Sc2SiSe [R-3m] | PBEsol | ΔHf -1.22 eV/atom
ScAs3Se2Te4 [#160] | r²SCAN+SOC (remark: doubtful: it includes the strain energy of another functional's geometry) | ΔHf -0.41 eV/atom
ErScO2 [#166] | r2SCAN | ΔHf -3.03 eV/atom
Cu2ZnSiS2Te2 [#42] | HSE06 | ΔHf -0.44 eV/atom
PdIn2SnBi [#156] | revTPSS (remark: doubtful: it includes the strain energy of another functional's geometry) | ΔHf -0.11 eV/atom
Sc2InAlN4 [R3m] | rev-vdW-DF2 | ΔHf -1.34 eV/atom
ZrHf2SSe5 [P3m1] | HSE06+D3(BJ) | ΔHf -1.59 eV/atom
Cd2Pt3Si [#166] | r2SCAN | ΔHf -0.53 eV/atom
Mg6LaTi [#123] | TPSS (remark: not the ground state) | ΔHf 0.07 eV/atom
PtRu3 [#221] | PBEsol | ΔHf 0.06 eV/atom
HfZrMo2Ge2 [I4mm] | r2SCAN | ΔHf -0.57 eV/atom
NaBaIrH6 [F-43m] | r2SCAN | ΔHf -0.62 eV/atom
LiRuF6 [R-3] | LAK (remark: doubtful: it includes the strain energy of another functional's geometry) | ΔHf -2.43 eV/atom
CaPdTe [P-6m2] | r2SCAN | ΔHf -1.18 eV/atom
K2MgGeSe3S [#8] | PBEsol | ΔHf -0.98 eV/atom
Ca2Al2Se5 [#164] | SevenNet-l3i5+D3(BJ) (machine-learned potential) | ΔHf -1.33 eV/atom
Pd7Sb [#225] | r²SCAN+SOC | ΔHf -0.23 eV/atom
Pd3MgO6 [Cmmm] | PBEsol | ΔHf -1.00 eV/atom
Ga5P3As2 [I-4m2] | PET-OMat-S (machine-learned potential) | ΔHf -0.38 eV/atom
Rb2HfCl4Br2 [#87] | r2SCAN | ΔHf -2.20 eV/atom
Cd2HgZnTe4 [#160] | r²SCAN+SOC (remark: doubtful: it includes the strain energy of another functional's geometry) | ΔHf -0.46 eV/atom
CrAsS4 [C2/m] | rev-vdW-DF2 (remark: doubtful: it includes the strain energy of another functional's geometry) | ΔHf -0.41 eV/atom
Y3As2Bi [P-3m1] | PBEsol | ΔHf -1.37 eV/atom
NaMgSb [#129] | PET-OMat-S (machine-learned potential) | ΔHf -0.50 eV/atom